Calculated properties

reaction Sc(acac)3* → Sc(CH3C(O)CHC(CH2)O)(acac)2* + H* on Al/Sc-terminated Al3Sc(111) precovered with 1.5 acac per nm², 2.03 nm² cell, acac: acetylacetonate | rev-vdW-DF2 (remark: this method missed its lab check on clean surfaces' barriers; the barrier may be too high, as the path starts above the reactants' lowest state; the layer rearranges into a higher form than its reference, and a lower one may exist; it binds differently on the clean surface) | energy of the transition state less that on the clean surface, both relative to the gas: 0.85 eV
Rh(acac)(CO)₂* → Rh(acac)(CO)* + CO* on Rh(211) with 5.6 Al per nm² preadsorbed, 1.78 nm² cell, acac: acetylacetonate | r2SCAN+rVV10//rev-vdW-DF2 (remark: the same calculation in rev-vdW-DF2 missed its lab check on clean surfaces' barriers; the slab's lower magnetic state isn't used; the clean surface's value is doubtful; it binds differently on the clean surface) | energy of the transition state less that on the clean surface, both relative to the gas: -1.33 eV
reaction MoO2(acac)2* → MoO2(acac)* + acac* on Mo(110) precovered with 9.1 NH per nm², 1.75 nm² cell, acac: acetylacetonate | r2SCAN+rVV10//rev-vdW-DF2 (remark: the same calculation in rev-vdW-DF2 missed its lab check on clean surfaces' barriers; the layer has a lower arrangement that the search missed; the barrier may be too high, as the path starts above the reactants' lowest state; the layer rearranges into a higher form than its reference, and a lower one may exist; only an estimate, as no saddle converged) | energy of the transition state less that on the clean surface, both relative to the gas: 3.58 eV
dissociation of adsorbed SiH₄ into adsorbed SiH₃ and adsorbed H on the Si-terminated (011) surface of PtSi (b < a < c setting) precovered with 6.3 Cl per nm², slab area 1.58 × 10⁻¹⁴ cm² per cell | rev-vdW-DF2 (remark: this method missed its lab check on clean surfaces' barriers; the surface itself rearranges; it binds differently on the clean surface) | energy of the transition state less that on the clean surface, both relative to the gas: 0.06 eV
reaction Ru(Me-amd)2(CO)2* → Ru(CH3NC(CH3)NCH2)(Me-amd)(CO)2* + H* on Ru(0001) precovered with 10.1 H per nm², 1.59 nm² cell, Me-amd: N,N'-dimethylacetamidinate | optB88-vdW//rev-vdW-DF2 (remark: the same calculation in rev-vdW-DF2 missed its lab check on clean surfaces' barriers; a stray imaginary mode, so a lower structure may lie near; the search may have missed a lower arrangement of the layer; the clean surface was searched harder than the layer) | energy of the transition state less that on the clean surface, both relative to the gas: 1.27 eV
loss of one H atom from adsorbed SiH(CH₃)₃ to the Ir(111) surface, leaving Si(CH₃)₃* and H*, at a chlorine precoverage of 7.8 atoms per nm², slab area 1.03 × 10⁻¹⁴ cm² per cell | r2SCAN+rVV10//rev-vdW-DF2 (remark: the same calculation in rev-vdW-DF2 missed its lab check on clean surfaces' barriers; the search may have missed a lower arrangement of the layer; the clean surface's value is doubtful) | energy of the transition state less that on the clean surface, both relative to the gas: 0.31 eV
the reaction Si3H8* → SiH3SiH2SiH2* + H* on Si-terminated tetragonal MoSi2(112) precovered with 4.0 N(CH3)2 per nm², 1.24 nm² cell | optB88-vdW//rev-vdW-DF2 (remark: the same calculation in rev-vdW-DF2 missed its lab check on clean surfaces' barriers; it binds differently on the clean surface) | energy of the transition state less that on the clean surface, both relative to the gas: 0.57 eV
dissociation of adsorbed SiH₃CH₃ into adsorbed SiH₂CH₃ and adsorbed H on the Si-terminated (011) surface of MnP-type RhSi (b < a < c setting) precovered with 20.2 Rh per nm², slab area 1.58 × 10⁻¹⁴ cm² per cell | r2SCAN+rVV10//rev-vdW-DF2 (remark: the same calculation in rev-vdW-DF2 missed its lab check on clean surfaces' barriers; the saddle has no imaginary mode on a rigid slab; the saddle is mainly another motion than the bond's breaking; further bonds break past the saddle; it binds differently on the clean surface) | energy of the transition state less that on the clean surface, both relative to the gas: -0.96 eV
dissociation of adsorbed SiH₃N(CH₃)₂ into SiH₂N(CH₃)₂* and H* on Si-terminated CoSi₂(111) bearing 3.4 acetylacetonate per nm², 1.49 nm² cell, acac: acetylacetonate | RPBE//rev-vdW-DF2 (remark: the layer has a lower arrangement that the search missed; the surface itself rearranges; counts from the reactant's rearranged layer; the top may be too high, as its layer is in a higher form than the reactant's; the clean surface was searched harder than the layer; it binds differently on the clean surface; the clean surface's cell may differ in width; the clean surface's value is doubtful) | energy of the transition state less that on the clean surface, both relative to the gas: 2.56 eV
dissociation of adsorbed Si₃H₈ into SiH₃SiH₂SiH₂* and H* on the Ru/Si-terminated (110) surface of CsCl-type RuSi at a Cl precoverage of 7.2 nm⁻², slab area 0.97 × 10⁻¹⁴ cm² per cell | rev-vdW-DF2 (remark: this method missed its lab check on clean surfaces' barriers; the barrier may be too high, as the path starts above the reactants' lowest state; the saddle has no imaginary mode on a rigid slab; the surface itself rearranges; the layer rearranges into a higher form than its reference, and a lower one may exist; the clean surface was searched harder than the layer; the saddle is mainly another motion than the bond's breaking) | energy of the transition state less that on the clean surface, both relative to the gas: 2.00 eV
reaction Ni(dmap)2* → Ni(CH3N(CH3)CH2C(CH3)O)(dmap)* + H* on Ni/Si-terminated NiSi(111) precovered with 7.8 Ni per nm², 1.54 nm² cell, dmap: 1-dimethylamino-2-propoxide | rev-vdW-DF2 (remark: this method missed its lab check on clean surfaces' barriers; the barrier may be too high, as the path starts above the reactants' lowest state; the clean surface was searched harder than the layer; it binds differently on the clean surface) | energy of the transition state less that on the clean surface, both relative to the gas: 0.81 eV
reaction Ni(CH2CHCH2)(Cp)* → Ni(Cp)* + CH2CHCH2* on Ni-terminated δ-Ni2Si(100) (axes b < a < c) precovered with 3.8 Cl per nm², slab area 1.05 × 10⁻¹⁴ cm² per cell | r2SCAN+rVV10//rev-vdW-DF2 (remark: the same calculation in rev-vdW-DF2 missed its lab check on clean surfaces' barriers; the barrier may be too high, as the path starts above the reactants' lowest state; the layer rearranges into a higher form than its reference, and a lower one may exist; the clean surface's value is doubtful) | energy of the transition state less that on the clean surface, both relative to the gas: 1.27 eV